tetragonal CuZrHf (P4/nmm) by linear response in r2SCAN => λ 0.35
rhombohedral RhTi4C3 (R-3m) by linear response in PBEsol => λ 0.18
orthorhombic Cu2TiP (Cmcm) by linear response in r2SCAN => λ 0.46
trigonal Be2ScP2 (P-3m1) by linear response in PBEsol => λ 0.29